Crystal  Case  Functional  Remark  Initial-state O 1s binding energy relative to the average for oxygen in the defect-free film [eV]  O 1s binding energy shift in the initial-state approximation, relative to the same atom without the defect [eV]
low-density non-crystalline InGaZnO4 (mass density 5.24 g/cm³)  O atom (bonded to 1 In and 2 Ga; 3.04 Å from the defect) at interstitial H (charge -1; as H on metal; nearest metals In at 1.8 Å, In at 1.9 Å, Zn at 2.6 Å, Ga at 2.8 Å and In at 3.4 Å)  DFT (r2SCAN)  not checked against measurements; a learned potential made the glass; usually not the lowest form at this charge; includes a lasting rearrangement of the glass; without the cell's charged background, about 0.2 eV higher per unit of positive charge; with the core hole its sign may differ  0.08  -0.04